Computed values

Within MACE-MPA-0 (machine-learned potential), TiSnO4(100) surface in I-4m2 (3.8 Å thin film) is found to have a surface energy of 0.5 J/m².
PdNiGe(100) surface in P4/nmm (5.5 Å thin film) was studied in RPBE (remark: doubtful: it includes the strain energy of another functional's geometry), where its surface energy equals 1.4 J/m².
Within MACE-MPA-0 (machine-learned potential), MnCo2Pd(110) surface in P4mm (3.9 Å thin film) is found to have a surface energy of 1.8 J/m².
In3AsSb2(11-20) surface in P3m1 (4.5 Å thin film) was studied in LDA (remark: doubtful: it includes the strain energy of another functional's geometry), where its surface energy equals 0.5 J/m².
Within r2SCAN, the (110) surface of Heusler Ni2MnSn in Fm-3m (6.3 Å film) (remark: doubtful: it includes the strain energy of another functional's geometry) is found to have a surface energy of 1.3 J/m².
Within PBE, WVO4(010) surface in Cmmm (13.7 Å thin film) is found to have a surface energy of 0.7 J/m².
Al3P2As(100) surface in Imm2 (7.8 Å thin film) was studied in SevenNet-0 (machine-learned potential), where its surface energy equals 0.7 J/m².
Within rev-vdW-DF2, the (010) surface of NbW2Mo in Imm2 (9.1 Å film) (remark: doubtful: it includes the strain energy of another functional's geometry) is found to have a surface energy of 3.2 J/m².
Within PET-MAD-S 1.6+D3(BJ) (machine-learned potential), the (100) surface of CdZn4SSe4 in Imm2 (4.0 Å film) is found to have a surface energy of 0.5 J/m².
Within PBE, wurtzite ZnS(11-20) surface in P6_3mc (5.8 Å thin film) is found to have a surface energy of 0.4 J/m².
The (10-10) surface of α-NaS in P-62m (17.7 Å film) was studied in PET-MAD-S 1.6 (machine-learned potential), where its surface energy equals 0.5 J/m².
InBi(100) surface in P4/nmm (4.9 Å thin film) was studied in SevenNet-l3i5 (machine-learned potential), where its surface energy equals 0.3 J/m².
Within PBEsol, ordered Mg0.5Zn0.5O(010) surface in C2/m (4.5 Å thin film) is found to have a surface energy of 2.1 J/m².
ordered Sc0.8In0.2N(110) surface in I4/mmm (4.5 Å thin film) was studied in PET-OMAD-S (machine-learned potential), where its surface energy equals 1.2 J/m².
Measurements on the (110) surface of InP (F-43m) find a surface energy of 0.86 J/m² ((110) face, fracture surface energy). Within PBE, ZB InP(110) surface (6.3 Å thin film) is found to have a surface energy of 0.6 J/m².
Within SCAN, ordered AlP0.4As0.6(100) surface in I-4m2 (7.9 Å thin film) (remark: doubtful: it includes the strain energy of another functional's geometry) is found to have a surface energy of 0.9 J/m².
In the lab, Pd (fcc, Fm-3m) shows a mean surface energy of 2.1 J/m². Within PBEsol, fcc Pd(001) surface (9.8 Å thin film) is found to have a surface energy of 1.9 J/m².
In experiments on Ni (Fm-3m), the mean surface energy is 2.28 J/m². Within PBE, the (10-10) surface of hcp Ni in P63/mmc (6.5 Å film) is found to have a surface energy of 2.0 J/m².
WGe(001) surface in P2_13 (10.0 Å thin film) was studied in PBE, where its surface energy equals 1.7 J/m².
The (100) surface of AlGa2N3 in Imm2 (7.9 Å film) was studied in PBE (remark: doubtful: it includes the strain energy of another functional's geometry), where its surface energy equals 2.0 J/m².
Within PBE, ordered AlP0.75As0.25(010) surface in Cm (5.9 Å thin film) (remark: doubtful: it includes the strain energy of another functional's geometry) is found to have a surface energy of 0.9 J/m².
TeO2(010) surface in P2_12_12_1 (9.9 Å thin film) was studied in MACE-MPA-0 (machine-learned potential), where its surface energy equals 0.3 J/m².
Within r2SCAN, Ta2NbN3(10-10) surface in P-62c (4.5 Å thin film) (remark: doubtful: it includes the strain energy of another functional's geometry) is found to have a surface energy of 3.5 J/m².
The (110) surface of ScAlN2 in P4/mmm (12.9 Å film) was studied in PBEsol, where its surface energy equals 1.2 J/m².